monoclinic MgZn₅S₂Se₄ (space group Cm), neutral Zn monovacancy (VZn) (site 3 of 5), 24-site supercell by DFT (r2SCAN) => mean outward shift of the defect site's first shell of neighbours 0.041 Å, largest shift of a host atom 0.139 Å
TiNiCuAl, (110) slab, about 8 Å thick, with iridium in place of the outermost aluminum by HSEsol => density of states within about 0.2 eV of the Fermi level 0.532 states/eV per atom
ScRh4 (space group I4/m), (110) surface, 8.6 Å film by hybrid DFT (HSE06) => calculated band gap 0.00 eV
(0 1 0)-oriented orthorhombic IrAsTe surface (space group Pca2₁), film thickness 6.2 Å by HISS+SOC (remark: doubtful: the step to a band edge, which was taken from another method's bands, may not hold here) => ionization potential 5.62 eV
tetragonal Pt₄Ag (space group I4/m) by DFT (r2SCAN) => bulk modulus 224 GPa
Y4NbN5 (space group I4), (110) surface, 10.6 Å film by TASK => density of states within about 0.2 eV of the Fermi level 0.251 states/eV per atom
CsRb2Au3As2 (space group R-3m) by TASK => calculated widest gap near the Fermi level 2.099 eV, calculated gap between filled and empty levels 2.099 eV
Ti2GaC (space group R-3m), neutral Ga-on-C antisite, 28-atom cell, from the pure elements by SevenNet-l3i5 (machine-learned potential) => formation energy 3.53 eV